| Crystal | Symmetry | Case | Functional | Wavenumber of the lowest-lying optical phonon at the Brillouin zone centre (negative if imaginary) [1/cm] |
|---|---|---|---|---|
| monoclinic C<sub>5</sub>FeS<sub>5</sub> | C2/c | at p = 4 GPa | rVV10 | 26.00 |
| triclinic CsRb<sub>3</sub>Cd<sub>4</sub>O<sub>2</sub>Te<sub>4</sub> | P1 | - | SevenNet-l3i5 (machine-learned potential) | 28.15 |
| rhombohedral CaCu<sub>2</sub>Al | R-3m | - | DFT-HSE06 | 111.8 |
| cubic Ti<sub>6</sub>Tl<sub>2</sub>O | Fm-3m | - | SevenNet-0 (machine-learned potential) | 75.62 |
| monoclinic Au<sub>4</sub>Ag<sub>2</sub>Sn<sub>3</sub> | C2/m | - | PET-OMAD-S (machine-learned potential) | 22.74 |
| SrAl2SnO6 | P4/mmm | - | rigid-ion Morse (force field) | -139.7 |
| NbRu4Mo | C2/m | - | DFT-PBEsol | -103.5 |
| monoclinic C<sub>8</sub>H<sub>6</sub>Se<sub>2</sub> | P2<sub>1</sub>/c | - | rVV10 | 32.07 |
| trigonal HgCuSSe | P3m1 | - | PET-OMat-S (machine-learned potential) | 21.58 |
| Ga7P6Sb | Cm | - | PET-OMAD-S (machine-learned potential) | 54.34 |
| cubic La<sub>2</sub>AgPb | Fm-3m | - | optB86b-vdW | 57.79 |
| rhombohedral PbSi<sub>8</sub>C | R3m | - | DFT-HSE06 | 44.77 |
| tetragonal K<sub>2</sub>CaBr<sub>4</sub> | I4/mmm | - | PET-OMat-S (machine-learned potential) | -35.24 |
| cubic CdMnAu<sub>2</sub> | Fm-3m | - | SevenNet-l3i5 (machine-learned potential) | 69.99 |
| rhombohedral BaCaZn<sub>2</sub> | R3m | - | DFT-HSE06 | 61.75 |
| cubic Be<sub>3</sub>PbS<sub>4</sub> | P-43m | - | PET-OMat-S (machine-learned potential) | 101.8 |